{"formula": "InGa2BSb4", "sg": "R3m", "case": "at 1 GPa", "xc": "mBEEF", "theoretical energy gap [eV]": 0.0}
{"formula": "Pb4SSeTe2", "sg": "I4/mmm", "xc": "B1WC", "theoretical energy gap [eV]": 0.8}
{"formula": "molybdenum(V) fluoride", "sg": "C2/m", "xc": "HSEsol", "theoretical energy gap [eV]": 1.9}
{"formula": "BaAg2GeSi", "sg": "I4mm", "xc": "DFT (LDA)", "theoretical energy gap [eV]": 0.0}
{"formula": "C7H6N2", "sg": "P21", "case": "at 0.5 GPa", "xc": "sX-LDA", "theoretical energy gap [eV]": 3.9}
{"formula": "Cd5S3Se2", "sg": "Cm", "xc": "PBE0", "theoretical energy gap [eV]": 2.4}
{"formula": "Mg4ZnS4Se", "sg": "P1", "xc": "hybrid DFT (HSE06)", "theoretical energy gap [eV]": 4.0}
{"formula": "NaMg4PAs2", "sg": "P4/mmm", "xc": "DFT (r2SCAN)", "theoretical energy gap [eV]": 1.2}
{"formula": "Sc2Au2Cd3", "sg": "R-3m", "case": "-3.6% (0001) biaxial strain", "xc": "DFT (r2SCAN)", "theoretical energy gap [eV]": 0.0}
{"formula": "CuMnO2", "sg": "P-1", "case": "uniaxial strain ∥ [100]: +2%", "xc": "DFT (PBEsol)", "theoretical energy gap [eV]": 0.3}
{"formula": "CdZnO2", "sg": "P3m1", "xc": "DFT (r2SCAN)", "theoretical energy gap [eV]": 0.3}
{"formula": "Ba2MnCrO6", "sg": "Fm-3m", "case": "at 10 GPa", "xc": "PBEsol+DMFT", "theoretical energy gap [eV]": 0.0}